EAM (force field) run on WTa (space group R3) finished: energy of mixing from Ta and W in the Pm-3n structure = -22.74 meV/atom